Computed values

compound	symmetry	method	electronic density of states near the Fermi level (within about 0.4 eV) [states/eV per atom]
intermetallic Ca<sub>2</sub>ZrPd<sub>9</sub>	P4/mmm	r²SCAN	0.584